Calculated properties

Task: estimate the optB88-vdW//rev-vdW-DF2 result for the reaction Ni(iPr-amd)2(g) → Ni(s) + 2 CH3CH(CH3)NCHCH3(g) + 2 C2H2(g) + 2 HCN(g) + 3 H2(g) (iPr-amd: N,N'-diisopropylacetamidinate) (remark: this method missed its lab check, putting depositions too far uphill).
Answer: reaction energy from total electronic energies 9.33 eV, reaction free energy at 200 °C with each gas at 1 bar 2.21 eV, reaction free energy at 300 °C with each gas at 1 bar 0.97 eV and reaction free energy at 400 °C with each gas at 1 bar -0.27 eV

Q: What does CCSD(T)//ωB97X-D3(BJ) give for the bimolecular gas-phase exchange SiF$_{4}$ + SiCl(CH$_{3}$)$_{3}$ → SiClF$_{3}$ + SiF(CH$_{3}$)$_{3}$ (remark: not checked against measurements)?
A: The heat of reaction ΔH at 298 K is 18.5 kJ mol⁻¹.